At the DFT-r2SCAN level, ScZrRuZn (F-43m) shows an avg. Bader charge (Sc) of 1.52 e, an avg. Bader charge (Zr) of 1.40 e, an avg. Bader charge (Ru) of -2.06 e and an avg. Bader charge (Zn) of -0.86 e.

At the r2SCAN+rVV10 level, NH4NiWSe4 (P1, triclinic) shows an avg. Bader charge (N) of -1.14 e, an avg. Bader charge (H) of 0.48 e, an avg. Bader charge (Ni) of 0.37 e, an avg. Bader charge (W) of 1.36 e and an avg. Bader charge (Se) of -0.63 e.

According to r2SCAN+rVV10, SrSb2S4 (Cc, monoclinic) has an avg. Bader charge (Sr) of 1.56 e, an avg. Bader charge (Sb) of 1.27 e and an avg. Bader charge (S) of -1.03 e.

According to DFT-r2SCAN, Pd5Ga (Cmmm) has an avg. Bader charge (Pd) of -0.14 e and an avg. Bader charge (Ga) of 0.72 e.

At the DFT-r2SCAN level, MgPdTeO6 (P-31c, trigonal) shows an avg. Bader charge (Mg) of 1.79 e, an avg. Bader charge (Pd) of 1.53 e, an avg. Bader charge (Te) of 3.41 e and an avg. Bader charge (O) of -1.12 e.

At the DFT-r2SCAN level, Sr(OH)2 (Pnma, orthorhombic) shows an avg. Bader charge (Sr) of 1.65 e, an avg. Bader charge (O) of -1.37 e and an avg. Bader charge (H) of 0.54 e.

At the DFT-r2SCAN level, La2Rh3AgGe4 (P-4m2, tetragonal) shows an avg. Bader charge (La) of 1.59 e, an avg. Bader charge (Rh) of -0.85 e, an avg. Bader charge (Ag) of -0.30 e and an avg. Bader charge (Ge) of -0.08 e.

At the DFT-r2SCAN level, AlGe (Imm2) shows an avg. Bader charge (Al) of 1.74 e and an avg. Bader charge (Ge) of -1.74 e.